When tetragonal Mg12ZnIn3 (space group No. 123) is calculated with r²SCAN, the ρλ along the worst axis is 12.5 ×10⁻¹⁶ Ω m². When hexagonal Mg2Cu3In (space group No. 194) is calculated with r²SCAN, the mean atoms-in-molecules (AIM) basin volume for Mg is 6.5 Å³, the mean atoms-in-molecules (AIM) basin volume for Cu is 19.3 Å³ and the mean atoms-in-molecules (AIM) basin volume for In is 24.9 Å³. We ran r²SCAN on MnPd2Au6 (space group C2/m) and found that its E_f is -0.20 eV/atom. We ran r²SCAN on monoclinic Fe7Ga3 (space group No. 12) and found that its elastic constant C44 is 132 GPa, its elastic constant C55 is 52.1 GPa, its elastic constant C66 is 128 GPa, its elastic constant C15 is 3.4 GPa, its elastic constant C25 is 6.7 GPa and its elastic constant C35 is 2.0 GPa. When orthorhombic CeNiGa2 (space group No. 65) is calculated with r²SCAN, the dNN(Ni–Ga) is 2.39 Å and the dNN(Ce–Ga) is 3.18 Å. We ran r²SCAN on tetragonal Mg5PdPb (space group No. 123) and found that its volume-normalized absorption cross section of a small nanosphere in water (400–700 nm) is 9.8 μm²/μm³ and its volume-normalized absorption cross section of a small nanosphere in water (700–1350 nm) is 4.1 μm²/μm³. We ran r2SCAN+U+rVV10 on trigonal KNaWBr6 (space group No. 163) and found that its n-type DOS effective mass is 1.1 m0, its effective density of states in the conduction band at 300 K is 3.1e+19 cm⁻³, its energy separation to the next conduction band of the same spin is 0.00 eV, its energy of the opposite-spin conduction band minimum above the CBM is 1.12 eV, its effective mass (holes) is 2.7 m0 and its density-of-states mass md* for holes is 2.9 m0. When hexagonal ThPdAl (space group No. 189) is calculated with r²SCAN, the Al 3p orbital occupancy per atom is 2.2 and the band center ε_3p − EF of occupied Al states is -2.53 eV.